DFT results

Q: What does DFT (r2SCAN) give for monticellite (CaMgSiO4) [Pnma] (at 600 K)?
A: The phonon frequency below which 50% of the heat is carried for a grain size of 100 nm is 103 cm^-1 and the phonon frequency below which 90% of the heat is carried for a grain size of 100 nm is 335 cm^-1.

Q: What does r²SCAN+U give for tetragonal iron(II) chromite (calculated at 300 K)?
A: The phonon frequency below which 50% of the heat is carried for a grain size of 100 nm is 125 cm^-1 and the phonon frequency below which 90% of the heat is carried for a grain size of 100 nm is 303 cm^-1.

Q: What does r²SCAN + spin-orbit coupling give for hole carriers in Cs2LiAsO4 [Cmc2_1] (remark: The holes are so heavy that they may hop rather than move in bands, which the calculation assumes)?
A: The thermopower at 900 K for a doping level of 1e+18 cm⁻³ is 866 μV/K, the thermopower at 900 K for a doping level of 1e+19 cm⁻³ is 668 μV/K, the thermopower at 900 K for a doping level of 1e+20 cm⁻³ is 470 μV/K and the thermopower at 900 K for a doping level of 1e+21 cm⁻³ is 272 μV/K.

Task: estimate the DFT (r2SCAN) result for BaMnRhO6 [P312] (calculated at 300 K).
Answer: median group velocity vg of the heat carriers in the most thermally resistive direction 1.9 km s⁻¹ and τ_median of heat carriers along the axis of smallest κ 11 ps

Task: estimate the DFT (r2SCAN) result for La3InCrS7 [P1].
Answer: cV(298 K) 0.344 J/(g K)

Q: What does DFT (r2SCAN) give for Y6IrO12 [R-3] (calculated at 600 K)?
A: The third-order force as a percentage of the second-order force for classical thermal displacements is 20, the percent of heat-carrying phonon scattering due to four-phonon processes is 12 and the 100 × κC/(κP + κC) is 23.

Task: estimate the r²SCAN+rVV10 result for SnP2Se6 [R3] (calculated at 600 K).
Answer: phonon frequency below which 50% of the heat is carried for a grain size of 100 nm 36 cm^-1 and phonon frequency below which 90% of the heat is carried for a grain size of 100 nm 96 cm^-1

Q: What does r²SCAN+U and HSE06 give for Mn3B7O13F boracite?
A: The high-frequency relative permittivity is 2.77, the ionic dielectric constant ε_ion is 3.98, the refractive index is 1.66, the birefringence is 0.040, the reflectance in the transparent region below the gap is 0.062 and the high-frequency polarizability α∞ is 20.3 Å³ per formula unit.

Q: What does DFT (r2SCAN) give for Cr4SnSe8 [R-3m]?
A: The F_vib(50 K) is 27 meV per atom, the F_vib(100 K) is 22 meV per atom, the F_vib(200 K) is 0.0 meV per atom, the F_vib(298 K) is -32 meV per atom, the F_vib(600 K) is -177 meV per atom and the F_vib(1000 K) is -428 meV per atom.

Q: What does DFT (r2SCAN) give for lithium yttrium tetraphosphate (LiYP4O12) [C2/c]?
A: The highest polar LO phonon frequency is 1338 cm^-1.

Task: estimate the DFT (r2SCAN) result for Ba2Si5N8 [Pmn21].
Answer: elastic tensor component C11 364 GPa, elastic tensor component C12 76.6 GPa, elastic tensor component C13 80.8 GPa, elastic tensor component C22 322 GPa, elastic tensor component C23 124 GPa and elastic tensor component C33 317 GPa

Task: estimate the r²SCAN+U result for BaNiO2 [Cmcm].
Answer: rms atomic displacement of barium per Cartesian direction at 298 K 0.104 Å, rms atomic displacement of nickel per Cartesian direction at 298 K 0.082 Å and rms atomic displacement of oxygen per Cartesian direction at 298 K 0.095 Å